DFT results

Ti4Rh3Pd [Pmma] by r²SCAN => average Bader volume per Ti atom 9.9 Å³, average Bader volume per Rh atom 20.2 Å³, average Bader volume per Pd atom 19.5 Å³
(NH₄)₂Nd₂(CO₃)(C₂O₄)₃·2H₂O [#2] by r2SCAN+rVV10 => average Bader volume per N atom 14.9 Å³, average Bader volume per H atom 2.3 Å³, average Bader volume per Nd atom 15.6 Å³, average Bader volume per C atom 4.6 Å³, average Bader volume per O atom 15.7 Å³
Au1 C2 Hf4 [#63] by r²SCAN => average Bader volume per Hf atom 13.8 Å³, average Bader volume per Au atom 27.5 Å³, average Bader volume per C atom 15.0 Å³
Ga3 Ni2 Sr1 [#63] by r²SCAN => average Bader volume per Sr atom 18.9 Å³, average Bader volume per Ni atom 14.9 Å³, average Bader volume per Ga atom 17.6 Å³
Cu1 S7 Si1 Sm3 [#173] by r²SCAN => average Bader volume per Sm atom 17.5 Å³, average Bader volume per Cu atom 12.8 Å³, average Bader volume per Si atom 5.3 Å³, average Bader volume per S atom 25.8 Å³
Rb3ThPu2S6 [C2/m] by r2SCAN+rVV10 => average Bader volume per Rb atom 27.9 Å³, average Bader volume per Th atom 21.4 Å³, average Bader volume per Pu atom 21.9 Å³, average Bader volume per S atom 32.8 Å³
MnPuI6 [P-31m] by r2SCAN+U+rVV10 => average Bader volume per Mn atom 13.4 Å³, average Bader volume per Pu atom 20.8 Å³, average Bader volume per I atom 47.8 Å³
Co1 H6 Sm1 [#166] by r²SCAN => average Bader volume per Sm atom 16.5 Å³, average Bader volume per Co atom 10.6 Å³, average Bader volume per H atom 5.8 Å³
As1 Cs3 Nb2 Se11 [#9] by r2SCAN+rVV10 => average Bader volume per Cs atom 37.4 Å³, average Bader volume per Nb atom 13.3 Å³, average Bader volume per As atom 25.2 Å³, average Bader volume per Se atom 33.1 Å³
SrHfO3 [R-3] by r²SCAN => average Bader volume per Sr atom 16.9 Å³, average Bader volume per Hf atom 10.3 Å³, average Bader volume per O atom 15.6 Å³
Cs3 H5 Ni1 [#127] by r²SCAN => average Bader volume per Cs atom 38.8 Å³, average Bader volume per Ni atom 20.9 Å³, average Bader volume per H atom 12.6 Å³
La4Ni3Ge12 [Pmm2] by r²SCAN => average Bader volume per La atom 21.6 Å³, average Bader volume per Ni atom 14.3 Å³, average Bader volume per Ge atom 21.3 Å³
Bi2Ti2O7 [Ima2] by r²SCAN => average Bader volume per Bi atom 18.2 Å³, average Bader volume per Ti atom 7.0 Å³, average Bader volume per O atom 13.3 Å³
Cs1 O1 Zn1 [#71] by r2SCAN+rVV10 => average Bader volume per Cs atom 38.5 Å³, average Bader volume per Zn atom 22.9 Å³, average Bader volume per O atom 17.3 Å³
Ba2 Ge1 Pd2 [#43] by r²SCAN => average Bader volume per Ba atom 27.3 Å³, average Bader volume per Pd atom 25.1 Å³, average Bader volume per Ge atom 26.4 Å³
Cs1 Eu1 Mg1 Te3 [#63] by r2SCAN+rVV10 => average Bader volume per Cs atom 40.3 Å³, average Bader volume per Eu atom 20.4 Å³, average Bader volume per Mg atom 7.3 Å³, average Bader volume per Te atom 54.4 Å³
Cu3 O14 P4 [#14] by r²SCAN => average Bader volume per Cu atom 9.1 Å³, average Bader volume per P atom 2.8 Å³, average Bader volume per O atom 14.9 Å³
Br2 Cd1 F1 Rb1 [#11] by r2SCAN+rVV10 => average Bader volume per Rb atom 27.6 Å³, average Bader volume per Cd atom 16.7 Å³, average Bader volume per Br atom 36.9 Å³, average Bader volume per F atom 17.1 Å³
La1 Pd1 Pt1 Y1 [#38] by r²SCAN => average Bader volume per La atom 21.8 Å³, average Bader volume per Y atom 16.2 Å³, average Bader volume per Pd atom 26.7 Å³, average Bader volume per Pt atom 30.2 Å³
Au2 In4 Nd1 [#62] by r²SCAN => average Bader volume per Nd atom 21.7 Å³, average Bader volume per Au atom 26.1 Å³, average Bader volume per In atom 21.8 Å³
Ba5 Bi5 Ga2 [#12] by r2SCAN+rVV10 => average Bader volume per Ba atom 30.3 Å³, average Bader volume per Ga atom 25.8 Å³, average Bader volume per Bi atom 48.2 Å³
Al2 Si2 Y3 [#71] by r²SCAN => average Bader volume per Y atom 17.3 Å³, average Bader volume per Al atom 15.9 Å³, average Bader volume per Si atom 33.8 Å³
Ag3 Cr1 O6 [#36] by r²SCAN => average Bader volume per Ag atom 16.3 Å³, average Bader volume per Cr atom 7.1 Å³, average Bader volume per O atom 13.6 Å³
Ga2 Ta2 V1 [#127] by r²SCAN => average Bader volume per Ta atom 16.5 Å³, average Bader volume per V atom 12.7 Å³, average Bader volume per Ga atom 16.4 Å³